Simulation summary

Formula  Case  Method  Remark  Result
amorphous indium gallium zinc oxide with an atomic ratio of In:Ga:Zn = 4:2:3  nearest metal to an H on metal at an O vacancy holding one H (charge -1; with two electrons trapped on metals)  LAK on r2SCAN geometries  such values missed their lab check; a learned potential made the glass; some sites may ionize in a larger cell; some sites include a lasting rearrangement of the glass; most sites are probably less stable than at charge +1  absolute ⁷¹Ga C_Q (mean of 8 sites where that metal is Ga) 22.5 MHz; absolute ⁷¹Ga C_Q (lowest of 8 sites where that metal is Ga) 15.4 MHz; largest magnitude of the ⁷¹Ga quadrupole coupling constant C_Q over 8 sites where the metal is Ga 30.3 MHz; standard deviation (1σ) of the magnitude of the ⁷¹Ga quadrupolar coupling constant C_Q over 8 sites where that atom is Ga 5.6 MHz
amorphous indium gallium zinc oxide with an atomic ratio of In:Ga:Zn = 1:3:6  metal with a share of the trapped electrons at interstitial H (charge -1; with two electrons trapped on metals)  r2SCAN  such values missed their lab check; a learned potential made the glass; some sites may ionize in a larger cell; some sites include a lasting rearrangement of the glass; most sites are probably less stable than at charge +1  absolute ⁷¹Ga C_Q (mean of 11 sites where that metal is Ga) 19.5 MHz; absolute ⁷¹Ga C_Q (lowest of 11 sites where that metal is Ga) 10.4 MHz; largest magnitude of the ⁷¹Ga quadrupole coupling constant C_Q over 11 sites where the metal is Ga 26.3 MHz; standard deviation (1σ) of the magnitude of the ⁷¹Ga quadrupolar coupling constant C_Q over 11 sites where that atom is Ga 4.4 MHz
amorphous In-Ga-Zn oxide (In:Ga:Zn = 3:1:1)  nearest metal to an H on metal at an O vacancy holding one H (charge -1; with two electrons trapped on metals)  r2SCAN  such values missed their lab check; a learned potential made the glass; most sites may ionize in a larger cell; some sites include a lasting rearrangement of the glass; most sites are probably less stable than at charge +1  absolute ⁷¹Ga C_Q (mean of 5 sites where that metal is Ga) 17.6 MHz; absolute ⁷¹Ga C_Q (lowest of 5 sites where that metal is Ga) 13.0 MHz; largest magnitude of the ⁷¹Ga quadrupole coupling constant C_Q over 5 sites where the metal is Ga 25.3 MHz; standard deviation (1σ) of the magnitude of the ⁷¹Ga quadrupolar coupling constant C_Q over 5 sites where that atom is Ga 4.9 MHz
amorphous indium gallium zinc oxide with an atomic ratio of In:Ga:Zn = 1:1:2  metal with a share of the trapped electrons at an O vacancy (charge 0)  HSE06 on r2SCAN geometries  such values missed their lab check; a learned potential made the glass; some sites include a lasting rearrangement of the glass  absolute ⁷¹Ga C_Q (mean of 22 sites where that metal is Ga) 19.6 MHz; absolute ⁷¹Ga C_Q (lowest of 22 sites where that metal is Ga) 7.3 MHz; largest magnitude of the ⁷¹Ga quadrupole coupling constant C_Q over 22 sites where the metal is Ga 55.4 MHz; standard deviation (1σ) of the magnitude of the ⁷¹Ga quadrupolar coupling constant C_Q over 22 sites where that atom is Ga 9.9 MHz
amorphous In-Ga-O with In:Ga = 3:1  nearest metal to an H on metal at an O vacancy holding two H (charge +2)  r2SCAN  such values missed their lab check; a learned potential made the glass; some sites include a lasting rearrangement of the glass  absolute ⁷¹Ga C_Q (mean of 5 sites where that metal is Ga) 16.5 MHz; absolute ⁷¹Ga C_Q (lowest of 5 sites where that metal is Ga) 11.6 MHz; largest magnitude of the ⁷¹Ga quadrupole coupling constant C_Q over 5 sites where the metal is Ga 19.6 MHz; standard deviation (1σ) of the magnitude of the ⁷¹Ga quadrupolar coupling constant C_Q over 5 sites where that atom is Ga 3.1 MHz
amorphous indium gallium zinc oxide with an atomic ratio of In:Ga:Zn = 3:2:1  metal with a share of the trapped electrons at an O vacancy (charge 0)  r2SCAN  such values missed their lab check; a learned potential made the glass; some sites aren't minima in HSE06; some sites include a lasting rearrangement of the glass  absolute ⁷¹Ga C_Q (mean of 19 sites where that metal is Ga) 18.2 MHz; absolute ⁷¹Ga C_Q (lowest of 19 sites where that metal is Ga) 12.5 MHz; largest magnitude of the ⁷¹Ga quadrupole coupling constant C_Q over 19 sites where the metal is Ga 30.1 MHz; standard deviation (1σ) of the magnitude of the ⁷¹Ga quadrupolar coupling constant C_Q over 19 sites where that atom is Ga 4.4 MHz
amorphous In-Ga-O with In:Ga = 2:1  metal atom (of those within 4 Å) whose 1s level changes most at an O vacancy (charge +2)  HSE06 on r2SCAN geometries  such values missed their lab check; a learned potential made the glass; some sites aren't minima in HSE06; some sites include a lasting rearrangement of the glass  absolute ⁷¹Ga C_Q (mean of 14 sites where that metal is Ga) 22.4 MHz; absolute ⁷¹Ga C_Q (lowest of 14 sites where that metal is Ga) 9.4 MHz; largest magnitude of the ⁷¹Ga quadrupole coupling constant C_Q over 14 sites where the metal is Ga 34.2 MHz; standard deviation (1σ) of the magnitude of the ⁷¹Ga quadrupolar coupling constant C_Q over 14 sites where that atom is Ga 7.5 MHz